{"formula": "amorphous SiO2 on β-Ga2O3(001)", "case": "model's 24 Ga atoms bonded to six O in the β-Ga2O3 in a stack", "xc": "PBEsol on HSE06 geometries", "remark": "atoms' shifts narrowly missed their lab check; one small model of the interface", "mean initial-state Ga 2p binding-energy shift (relative to the mean line inside the β-Ga2O3) [eV]": -0.05, "lowest initial-state Ga 2p binding-energy shift (relative to the mean line inside the β-Ga2O3) [eV]": -0.99, "highest initial-state Ga 2p binding-energy shift (relative to the mean line inside the β-Ga2O3) [eV]": 0.67}
{"formula": "amorphous Al2O3 on amorphous InGa3Zn2O8", "case": "model's 19 Ga atoms bonded to four O in the amorphous InGa3Zn2O8 in a stack", "xc": "PBEsol on HSE06 geometries", "remark": "atoms' shifts narrowly missed their lab check; one small model of the interface", "mean initial-state Ga 2p BE shift vs. the mean line inside the a-InGa3Zn2O8 [eV]": 0.05, "minimum Ga 2p binding-energy shift in the initial-state approximation, referenced to the mean line inside the amorphous InGa3Zn2O8 layer [eV]": -0.47, "maximum Ga 2p binding-energy shift in the initial-state approximation, referenced to the mean in the amorphous InGa3Zn2O8 interior [eV]": 0.54}